DFT results

orthorhombic Cs2Mg3SnP4 (space group Ibam); r2SCAN; net magnetization: 0.00 μB/atom
orthorhombic Na5YO4 (space group Pmmn); r2SCAN+rVV10; net magnetization: 0.00 μB/atom
triclinic Cu20TaO12(AsO4)7 (space group P1); r2SCAN+U; net magnetization: 0.00 μB/atom
tetragonal ZnNiGeO4 (space group P4122); HSE06; net magnetization: 0.00 μB/atom
Ba2F5 (space group R-3m); r2SCAN+rVV10; net magnetization: 0.00 μB/atom
orthorhombic Ba2BiSb2 (space group Immm); r2SCAN+rVV10; net magnetization: 0.00 μB/atom
Pd9GaSn2 (space group I4mm); MS2; net magnetization: 0.00 μB/atom
monoclinic Ag2HgSnTe3S (space group Cm); r2SCAN+rVV10; net magnetization: 0.00 μB/atom
monoclinic BaS4O13 (space group C2/c); PBE0; net magnetization: 0.00 μB/atom
monoclinic YAlSe3 (space group P21/c); r2SCAN; net magnetization: 0.00 μB/atom
trigonal GeTe2 (germanium ditelluride) (space group P-3m1); vdW-DF3-opt2; net magnetization: 0.00 μB/atom
orthorhombic LaMnSb3 (space group Pbcm); r2SCAN+rVV10 (remark: the magnetic order is undecided); net magnetization: 0.65 μB/atom
orthorhombic Ba4GaSbO8 (space group Cmmm); r2SCAN; net magnetization: 0.00 μB/atom
monoclinic CsErW2O8 (space group C2/c); r2SCAN (remark: 4f moments left out); net magnetization: 0.00 μB/atom
rhombohedral Li4Hf3S8 (space group R-3m); r2SCAN+rVV10; net magnetization: 0.00 μB/atom
rhombohedral Zr3N2 (space group R-3m); r2SCAN; net magnetization: 0.00 μB/atom
tetragonal Ti3Te2 (space group I4/mmm); vdW-DF3-opt2; net magnetization: 0.00 μB/atom
monoclinic K2(BF4)F2 (space group Cm); r2SCAN+rVV10 (remark: the magnetic order is undecided); net magnetization: 0.00 μB/atom
orthorhombic K2HfSe3 (space group Cmc21); r2SCAN+rVV10; net magnetization: 0.00 μB/atom
monoclinic Ca7BeGe16O40 (space group Cm); r2SCANh; net magnetization: 0.00 μB/atom
triclinic Ag8MnSb7S8 (space group P1); r2SCAN+rVV10 (remark: the magnetic order is undecided); net magnetization: 0.17 μB/atom
ScSe3 (space group P21/m); vdW-DF-cx; net magnetization: 0.00 μB/atom
hexagonal Ba2La3Si7 (space group P-62m); r2SCAN; net magnetization: 0.00 μB/atom
monoclinic FeNb4V3Se20 (space group Pm); r2SCAN+rVV10 (remark: the magnetic order is undecided); net magnetization: 0.20 μB/atom
tetragonal Li6Si2O7 (hexalithium disilicate) (space group P-421m); r2SCAN; net magnetization: 0.00 μB/atom
monoclinic Sr2Ti6O11N2 (space group Cm); r2SCAN; net magnetization: 0.00 μB/atom
Ca5Ti2N6 (space group C2/c); r2SCAN; net magnetization: 0.00 μB/atom
Ca3Ga3N5 (space group P-1); r2SCAN; net magnetization: 0.00 μB/atom
K2In2B2P4O16(OH)2 (space group P-1); r2SCAN; net magnetization: 0.00 μB/atom
monoclinic Ag8Hg4Sn3MoSe16 (space group Cm); r2SCAN+rVV10 (remark: the magnetic order is undecided); net magnetization: 0.06 μB/atom
monoclinic Ir2Ge5 (space group C2/c); r2SCAN; net magnetization: 0.00 μB/atom
rhombohedral La2Hg3O6 (space group R-3c); r2SCAN; net magnetization: 0.00 μB/atom